Compound	Space group	System	Theory	Remark	Result
ZrMoN	P4/nmm, no. 129	(100) surface plane, 8.0 Å film	SCAN+rVV10	-	DOS within ~0.2 eV of EF 0.658 states/eV per atom
YRhAl4Ge2	R-3m	(11-20) surface, 4.1 Å film	HSEsol	-	DOS within ~0.2 eV of EF 0.191 states/eV per atom
Pt2Au	I4/mmm, no. 139	(110) surface plane, 5.9 Å film	DFT (r2SCAN)	-	DOS within ~0.2 eV of EF 1.136 states/eV per atom
CoPtNi2Al2	P4mm, no. 99	(110) surface plane, 4.0 Å film	DFT (r2SCAN)	-	DOS within ~0.2 eV of EF 0.614 states/eV per atom; spin polarization near the Fermi level -7.41 %; largest atomic spin magnetic moment 1.883 Bohr magnetons
MnNi2	-	(001) film, about 11 Å thick ({100} on the underlying cubic axes), with Co for the outermost Mn	DFT (r2SCAN)	doubtful	DOS within ~0.2 eV of EF 0.744 states/eV per atom
Mg4In3Ga2	C2/m	(001) surface, 8.9 Å film	DFT (PBEsol)	doubtful	DOS within ~0.2 eV of EF 0.520 states/eV per atom
ScHfAg4	P4/mmm	(110) surface, 9.9 Å film	hybrid DFT (HSE06)	-	DOS within ~0.2 eV of EF 0.529 states/eV per atom
Nb2W4Mo3	P-3m1, no. 164	-	SG4	-	DOS within ~0.2 eV of EF 0.482 states/eV per atom
TaWMo2	-	(010)-oriented film, about 9 Å thick (on the ordered crystal's own axes), with Ti for the outermost Mo	rMS-RPBEl	-	DOS within ~0.2 eV of EF 1.095 states/eV per atom
ZrTi3Nb3	-	(001)-oriented film, about 15 Å thick (on the ordered crystal's own axes), with Hf for the outermost Zr	optB88-vdW	-	DOS within ~0.2 eV of EF 1.504 states/eV per atom
Ba2Cu6P3	P-62m, no. 189	(10-10) surface plane, 6.7 Å film	hybrid DFT (HSE06)	-	DOS within ~0.2 eV of EF 0.163 states/eV per atom
millerite (nickel(II) sulfide)	-	-	DFT (r2SCAN)	-	DOS within ~0.2 eV of EF 0.479 states/eV per atom